Calculated properties

Within WC, a (100) film of ZrTiSi2 (about 8 Å thick (on the ordered crystal's own axes), with Ta for the outermost Ti) is found to have a work function φ of 3.92 eV. a (110)-oriented YLuN2 surface [P4/mmm] (7.1 Å thin film) was studied in LAK (remark: doubtful: it includes the strain energy of another functional's geometry), where its surface energy σ equals 1.05 J/m2. A neutral vacancy on the titanium sublattice (V_Ti) (site 4 of 5) in Hf2Ti5IrSi8 [Pm] (32-atom cell, chemical potentials of the pure elements) was studied in DFT-PBE (remark: doubtful: it includes the strain energy of another functional's geometry), where its defect formation enthalpy ΔHf equals 2.14 eV. Within PBEsol+D4, a (110)-oriented ordered Zn0.5Cd0.5O surface [P4/mmm] (6.9 Å thin film) is found to have a density of states within about 0.2 eV of the Fermi energy of 0.050 states/eV per atom. Within DFT-PBEsol, the (10-10) surface of LiAg [R-3m] (5.9 Å film) is found to have a density of states within about 0.2 eV of the Fermi energy of 0.380 states/eV per atom. Ge substituting for In (site 4 of 6) in In6N5P [Cm] (1 in 18) was studied in DFT (LDA), where its calculated HOMO-LUMO energy gap ΔEHL equals 0.000 eV. An antimony substitutional on arsenic (Sb_As) (next to 2 Hf and 4 Mo) in HfMoAs2 [Imm2] (sublattice concentration 1/18) was studied in DFT-PBE (remark: doubtful: the average over energy may be far from the value at the Fermi level itself, and can even change the other way), where its density of states within about 0.4 eV of the Fermi energy equals 0.276 states/eV per atom. Within DFT-PBE, the (010) surface of α-ZrSi [Pnma] (5.7 Å film) is found to have a density of states within about 0.2 eV of the Fermi energy of 0.415 states/eV per atom.